Computed values

H-covered Si(001)-2×1 with unrebonded SB steps, reaction SiH4(g) + H* → SiH3* + H2(g) (exchange with a surface group; the molecule's Si atom gives one of its own H atoms to the leaving group, and takes the surface's) at a surface Si atom at a step's edge, 4.73 nm² cell by ωB97M-V//r2SCAN+rVV10 (remark: not checked against measurements) → adsorption energy before reaction (negative if bound) -0.24 eV, overall reaction energy, from separated reactants to separated products 0.03 eV, E_rxn with the gaseous product still adsorbed, relative to the separated reactants -0.01 eV, desorption energy of the gaseous product 0.04 eV
low-cristobalite SiO₂(101) with 4.9 single silanol groups per square nanometre, reaction O-InMe2* + NH3 → O-InMe(NH2)* + CH4 (co-reactant's ligand exchange; following O-H* + InMe3 → O-InMe2* + CH4; the grafted In is bonded to one O and one OH of the surface), in-plane supercell area 1.63 nm² by ωB97M-V//r2SCAN+rVV10 (remark: not checked against measurements) → adsorption energy before reaction (negative if bound) -0.82 eV, overall reaction energy, from separated reactants to separated products -0.54 eV, energy change from the separated reactants to the separated products, at the energetically preferred site found -0.58 eV, E_rxn with the gaseous product still adsorbed, relative to the separated reactants -0.71 eV, desorption energy of the gaseous product 0.17 eV